Crystal  Symmetry  System  Functional  Remark  Vertical photoionisation energy for electron release from charge state -1 [eV]  Vertical emission energy for radiative hole capture at charge state -1 [eV]
4H-SiC  P63mc  O on C's site next to Sc on Si's site, on the hexagonal site of C and the quasi-cubic site of Si, net spin 1 μB at charge 0 and 0 μB at charge -1  DFT-HSE06  such energies were too low in their lab check  1.18  1.96